Simulation summary

formula, symmetry, case, functional, remark, result, measured
BaFe₄Sb₁₂, "Im3̄, cubic", "neutral antimony vacancy (VSb), 34-atom supercell", r²SCAN+rVV10, doubtful, density of states within about 0.4 eV of the Fermi energy 0.459 states/eV per atom; spin polarisation near the Fermi level -12.54 %; total spin moment ms of the cell 6.037 μ_B; largest local spin magnetic moment μ_spin 2.371 μ_B, -
Sc₂Rh₄Pt₂B, "I4/mmm, tetragonal", "substitutional aluminum impurity at the boron site (AlB), site fraction 1/4", r2SCAN, -, density of states within about 0.4 eV of the Fermi energy 0.661 states/eV per atom, -
MnGaGe, "P4/nmm, tetragonal", -, HSE12s, -, density of states within about 0.4 eV of the Fermi energy 0.272 states/eV per atom; spin polarisation near the Fermi level -7.47 %; largest local spin magnetic moment μ_spin 4.054 μ_B, "ordered moment 1.66 μB (Cu2Sb type, for Mn, M(I) site)"
Ni₄Cu₃Al, "Pmm2, orthorhombic", "neutral nickel-on-copper antisite defect (NiCu) (site 2 of 3), 32-atom supercell", HSE06, -, density of states within about 0.4 eV of the Fermi energy 0.484 states/eV per atom, -
Mg₃Au₂In, "Pmc2₁, orthorhombic", "substitutional lead impurity at the indium site (PbIn), site fraction 1/4", HISS, -, density of states within about 0.4 eV of the Fermi energy 0.235 states/eV per atom, -
ordered SrMg₀.₂₅Zn₀.₇₅, "Pmm2, orthorhombic", "substitutional hafnium impurity at the strontium site (HfSr) (next to 2 Mg and 5 Zn), site fraction 1/16", r²SCAN+SOC, -, density of states within about 0.4 eV of the Fermi energy 0.818 states/eV per atom, -
MnFeB₂, "Amm2, orthorhombic", -, PBEsol, -, density of states within about 0.4 eV of the Fermi energy 0.637 states/eV per atom; spin polarisation near the Fermi level -23.03 %; largest local spin magnetic moment μ_spin 1.593 μ_B, -
Ti₃Pd₄Ag, "Pmma, orthorhombic", "substitutional zinc impurity at the palladium site (ZnPd) (site 2 of 2), site fraction 1/16", r2SCAN, -, density of states within about 0.4 eV of the Fermi energy 0.696 states/eV per atom; spin polarisation near the Fermi level 17.58 %; total spin moment ms of the cell 7.162 μ_B; largest local spin magnetic moment μ_spin 0.741 μ_B, -
TiTaMo₂Co₁₂, "P6̄m2, hexagonal", -, optB86b-vdW, -, density of states within about 0.4 eV of the Fermi energy 1.014 states/eV per atom, -
Ta₂V₃Mo, "R3̄m, rhombohedral", "substitutional chromium impurity at the vanadium site (Cr_V), site fraction 1/12", HSE06, "doubtful: the average over energy may be far from the value at the Fermi level itself, and can even change the other way", density of states within about 0.4 eV of the Fermi energy 0.322 states/eV per atom, -
RhCu3Al6, P3m1, "Sn substituting for Al (site 1 of 6), 1 in 18", optB88-vdW, -, density of states within about 0.4 eV of the Fermi energy 0.219 states/eV per atom, -
FeGe2, I4/mcm, "As substituting for Ge, 1 in 16", PBEsol, -, density of states within about 0.4 eV of the Fermi energy 0.604 states/eV per atom; spin polarisation near the Fermi level -31.83 %; total spin moment ms of the cell 8.391 μ_B; largest local spin magnetic moment μ_spin 1.177 μ_B, -
PtNiCuAl, "Pmmm, orthorhombic", "neutral copper vacancy (VCu), 32-atom supercell", HSE06, -, density of states within about 0.4 eV of the Fermi energy 0.251 states/eV per atom, -
Ti₅MoC₄Si₂, "P3m1, trigonal", "substitutional germanium impurity at the silicon site (GeSi) (next to 3 Mo and 3 Ti), site fraction 1/8", r²SCAN+SOC, -, density of states within about 0.4 eV of the Fermi energy 0.305 states/eV per atom, -
BaPd4BiP2, P4/mmm, -, PBEsol, -, density of states within about 0.4 eV of the Fermi energy 0.644 states/eV per atom, -
TaMoS₃Se, "P1, triclinic", -, r²SCAN+rVV10, -, density of states within about 0.4 eV of the Fermi energy 0.479 states/eV per atom, -